## amorphous Si3N4 surface with 4.3 NH2 nm⁻² and 4.3 NH nm⁻², reaction RuO4 → RuO4* (in which the surface's Si-N bond parts) at a full inhibitor layer of pivalic acid (bound by tBuCOOH + NH2* → C5H9O2* + NH3; 3.4 per nm²), 1.16 nm² cell
HSE06-D3(BJ)//r2SCAN+rVV10 results
remark: not checked against measurements; a structure isn't fully relaxed; from a constrained structure, not a true saddle; its edge-sharing tetrahedra may be unusually reactive; its electronic state is in doubt; one patch of a glass that a learned potential made; other bonds change too; the slab has a lower form
ΔE‡ (from the adsorbed state): 2.71 eV

## bare W(110) slab, reaction Mo(C6H6)2 → C12H11Mo* + H* (by C-H scission) at a full inhibitor layer of butanethiol (bound by BuSH → C4H9* + S* + ½ H2; 2.7 per nm²), less one molecule per cell,, 1.48 nm² cell
rev-vdW-DF2//r2SCAN+rVV10 results
remark: not checked against measurements; a higher saddle may lie on the way; a spectator ligand has slipped on or left its metal; an unconfirmed saddle; the inhibitors move aside, over an unknown barrier
ΔE‡ (from the adsorbed state): 0.57 eV

## 2×1 reconstruction of the clean Si(001) surface, reaction GeH4(g) → GeH3* + H* (dissociative adsorption) at neighbouring atoms of two dimers in one row (bare Ge and bare Ge), 2.36 nm² cell
rev-vdW-DF2//r2SCAN+rVV10 results
remark: r2SCAN+rVV10 missed its lab check on barriers; a state with two lone dangling bonds may have a lower, spin-polarized form
transition-state energy relative to the adsorbed state: 0.56 eV
energy of the transition state above the separated reactants: 0.22 eV
Ea,rev: 1.38 eV
effective energy barrier (largest climb from any state to any later state on the path): 0.56 eV

## 4H-SiC(0001), with one H on each top Si atom, reaction Si-H* + Hf(NMe2)4 → Si-Hf(NMe2)3* + HNMe2 (Hf(NMe2)4 = tetrakis(dimethylamido)hafnium), 0.98 nm² cell
ωB97M-V//r2SCAN+rVV10 results
remark: r2SCAN+rVV10 missed its lab check on barriers; from a constrained structure, not a true saddle; on the hexagonally stacked one of this polytype's two terraces
ΔE‡ (from the adsorbed state): 0.85 eV
saddle-point energy relative to the isolated reactants: 0.10 eV

## MgF2(110), ligand transfer F* + SiCl2(CH3)2 → Cl* + SiFCl(CH3)2, which hands Cl to a top Mg atom (originally bonded to 5 F), 1.58 nm² cell
rev-vdW-DF2//r2SCAN+rVV10 results
remark: r2SCAN+rVV10 missed its lab check on barriers
ΔE‡ relative to the adsorbed state: 0.85 eV
ΔETS (relative to the separated reactants): -0.03 eV
energy barrier of the back reaction from the adsorbed products: 0.65 eV

## amorphous Al2O3 surface with an OH density of 7.2 nm⁻², reaction GeH4 → GeH3* + H* (with the H going to the surface's O), 1.11 nm² cell
rev-vdW-DF2//r2SCAN+rVV10 results
remark: r2SCAN+rVV10 missed its lab check on barriers; includes a surface proton's move; one patch of a glass that a learned potential made; the slab has a lower form
ΔE‡ (from the adsorbed state): 1.44 eV

## amorphous HfO2 surface with an OH density of 6.7 nm⁻², reaction C3H7Cl2Si* + H* → C3H8 + Cl2Si* at a full inhibitor layer of trichloro(propyl)silane (bound by Si(nPr)Cl3 + H* → SiC3H7Cl2* + HCl; 2.5 per nm²), 1.19 nm² cell
ωB97M-V//r2SCAN+rVV10 results
remark: r2SCAN+rVV10 missed its lab check on layers' densities and losses; a lower path may exist; one patch of a glass that a learned potential made
activation energy: 2.52 eV

## Ru(0001) with 4.0×10¹⁴ F/cm² on its terrace, etch step *RuF4 + *F → RuF5(g) (the Ru is an adatom, and takes F from the terrace), 1.01 nm² cell
RPBE//r2SCAN+rVV10 results
remark: not checked against measurements; its electronic state is in doubt
energy barrier from the start of the reaction path: 0.50 eV
energy barrier of the back reaction from the adsorbed products: 0.14 eV